Computed values

Q: What does r2SCAN+rVV10 give for the reaction O-H* + SiMe3(NMe2) + NH3 → O-SiMe3* + HNMe2 + NH3 (first ligand exchange) on hydroxylated (101) surface of α-cristobalite SiO<sub>2</sub>, 4.9 OH nm⁻², all single silanols (slab model with a 1.63 nm² lateral cell) (remark: the saddle covers only part of the step)?
A: The zero-point correction to E<sub>a</sub> from the adsorbed state is 0.02 eV and the zero-point energy correction to the transition-state energy relative to the separated reactants is 0.13 eV.

Q: What does r2SCAN+rVV10 give for the reaction GeH4(g) + Cl* → H* + GeH3Cl(g) (exchange with a surface group; the two bonds swap partners) at a surface Si atom on Cl-terminated Si(001)-(2×1) under +1.5% in-plane strain (slab model with a 2.44 nm² lateral cell)?
A: The zero-point correction to E<sub>a</sub> from the adsorbed state is -0.01 eV, the zero-point energy correction to the transition-state energy relative to the separated reactants is 0.02 eV, the ZPE shift of the initial-state adsorption energy (before reaction) is 0.02 eV and the ΔZPE of reaction (separated reactants → separated products) is 0.03 eV.

Task: estimate the r2SCAN+rVV10 result for the reaction Ge (adatom) + Si (top layer) → Ge (top layer) + Si (adatom) (an adatom's exchange into the top layer) on clean Si<sub>0.5</sub>Ge<sub>0.5</sub>(001)-(2×1) at the in-plane lattice constant of Si (−2.0% strain) (slab model with a 2.36 nm² lateral cell) (remark: one random arrangement of the alloy).
Answer: zero-point correction to the activation barrier -0.02 eV and zero-point vibrational energy (ZPVE) correction to the reaction energy -0.01 eV

Task: estimate the r2SCAN+rVV10 result for the reaction SiH3* → SiH2* + H* (decomposition of an adsorbed fragment; the group's H moves to a surface Si atom that is two bonds from its site) at two neighbouring top atoms (Si-SiH3 and bare Si) on otherwise H-covered (0001) surface of 4H-SiC (slab model with a 0.98 nm² lateral cell).
Answer: zero-point correction to the activation barrier -0.10 eV and zero-point vibrational energy (ZPVE) correction to the reaction energy -0.02 eV

Q: What does r2SCAN+rVV10 give for the ligand transfer F* + AlCl3 → Cl* + AlFCl2, which hands Cl to a top Al atom (originally bonded to 3 O and 3 F) on F-terminated α-Al<sub>2</sub>O<sub>3</sub>(0001) (15.3 F/nm²) (periodic surface cell, 1.37 nm² in area)?
A: The zero-point vibrational energy correction to the barrier from the adsorbed state is -0.01 eV, the zero-point energy correction to the transition-state energy, relative to the separated reactants is 0.01 eV and the zero-point energy change upon adsorption prior to reaction is 0.02 eV.